- Ni4Co [I4/m, #87]: MEAM (force field) volume per atom 11.0 Å³ per atom
- NbP [I41md, #109]: MACE-MPA-0 (machine-learned potential) volume per atom 15.5 Å³ per atom